Computed values

low-density amorphous InGaZnO₄ (5.24 g/cm³) containing one interstitial H₂ molecule, mean over near-void sites
functional: HISS
remark: a learned potential made the glass; not checked against measurements
lowest one-step dissociation barrier of H₂ to M–H and O–H (charge 0): 0.60 eV
lowest activation barrier ΔE‡ for single-step H₂ migration (charge 0): 0.90 eV

gas-phase reaction Cd(NEt2)2 → CdH(NEt2) + EtN=CHMe
functional: r2SCAN-D4//PBE0-D3(BJ)
remark: not checked against measurements
enthalpy change of the reaction at 298 K: 57.2 kJ/mol

surface-hydroxylated m-HfO₂(1̄11) (2.3 OH_t and 2.3 OH_br per nm²), surface Hf atom (bonded to 6 O, and to O of the adsorbate; 1.6 Å below the adsorbate-free surface's top heavy atom; one of 3 alike) beside intact adsorbed Mo(CO)6, at a coverage of 0.76/nm²
functional: HSE06 ΔSCF on r2SCAN+rVV10 geometries
remark: its lab check passed, but had no case like this; a bond of the surface opens; less sure for a transition metal in a compound
XPS chemical shift of Hf 4f7/2 from the substrate component: 0.10 eV

non-crystalline In–Ga–Zn oxide with [In]:[Ga]:[Zn] = 5:1:6, In atom (bonded to 6 O; 2.59 Å from the defect) at an O vacancy holding two H (charge +2; as one H on metal and a hydroxyl; the missing O was bonded to 2 In and 1 Ga; nearest metals Ga at 1.7 Å, In at 2.1 Å, Zn at 3.2 Å, In at 3.3 Å and Zn at 3.4 Å)
functional: LAK on r2SCAN geometries
remark: such values missed their lab check, which had only other elements; a learned potential made the glass
QCC C_Q for In-115: -173 MHz

a-Si₃N₄ surface bearing 4.3 NH₂ groups and 4.3 NH groups per nm², MoO2Cl2 adsorbed on a full inhibitor layer of butyltrihydroxysilane (bound by Si(nBu)(OH)3 + NH2* → SiC4H11O3* + NH3; 3.4 per nm²), less one molecule per cell,, 1.16 nm² supercell
functional: transition-state theory on ωB97M-V//r2SCAN+rVV10
remark: not checked against measurements; one patch of a glass that a learned potential made; the reference layer relaxed to a lower form; the slab has a lower form; with estimated vibrations
Arrhenius activation energy for molecular desorption (400 °C): 1.36 eV
lg(k_des/s⁻¹), molecular desorption, T = 250 °C: 5.0
lg(k_des/s⁻¹), molecular desorption, T = 400 °C: 8.0
lg(k_des/s⁻¹), molecular desorption, T = 550 °C: 9.8

reaction (MeCp)* + O* → cyclo[C(CH2)CHCHCHCH]* + OH* on Ir(111)
functional: rev-vdW-DF2
remark: not checked against measurements
surface reaction energy ΔE, each adsorbate in its own cell: -0.23 eV

clean TiSi₂(001) with the C54 structure, reaction Hf(OiPr)4 → C12H27HfO4* + H* (by C-H scission; Hf(OiPr)4 = tetraisopropoxohafnium), 1.57 nm² supercell
functional: r2SCAN+rVV10
remark: the slab has a lower form
dTS(C–H) of the bond cleaved in the reaction: 1.66 angstrom
lower bound on the saddle-point imaginary frequency: 928 cm⁻¹
ZPE(TS) − ZPE(separated reactants): -0.13 eV

Cl atom transfer from adsorbed Al(CH₃)₂ClI to the Al-terminated Al₃Ti(110) surface, leaving Al(CH₃)₂I*
functional: optB88-vdW//rev-vdW-DF2
remark: this method puts whole depositions too far uphill; an adsorbate has partly split
surface reaction energy ΔE, each adsorbate in its own cell: 0.12 eV

monoclinic ZrO₂, Os_Zr center, total spin moment of 1 μB in the -3 charge state and 0 μB in the -4 charge state, with a metastable structure in the -3 charge state
functional: r²SCAN
remark: one charge is never the lowest (negative U); such barriers missed their lab check, and real ones can be far lower
classical electron trapping barrier from configuration-coordinate potential energy curves, defect charge -3 before capture: 0.00 eV
Marcus-theory energy barrier to electron capture, initial charge -3: 0.00 eV

polar orthorhombic ZrO₂ (space group Pca2_1) with 3.12% of the cations replaced by Mg and 6.25% by Nb, relaxed lattice parameters and positions (zero stress), one Zr₂₉Nb₂MgO₆₄ SQS, no configurational averaging
functional: r2SCAN+rVV10
remark: not checked against measurements
VRH bulk modulus: 202 GPa
Hill average of the shear modulus, μH: 106 GPa

HCl-mediated Si–N bond cleavage in the Si(NHSiH₃)₂F-NHSiH₃ cluster model of SiN_x in water, 3 additional explicit water molecules, 1 M preassociated etchant, associative pathway
functional: PBE0-D3(BJ)/SMD//B3LYP-D4
remark: this method missed its lab check; the change with temperature is unreliable; ωB97M-V's Si-N barriers are far below those from measured etch rates
log10(k_Eyring/s⁻¹) per bond at 80 °C with 1 mol/L pre-associated etchant: 0.9

CN on CoAl(110) with mixed Al/Co termination, surface cell area 0.91 nm²
functional: r2SCAN+rVV10//rev-vdW-DF2
remark: not checked against measurements; at best metastable in rev-vdW-DF2; the energy of spin polarization is rev-vdW-DF2's; the slab's lower magnetic state isn't used
mean energy of formation per adspecies at a surface density of 8.8 nm⁻², relative to CH₄(g), NH₃(g) and H₂(g): 2.41 eV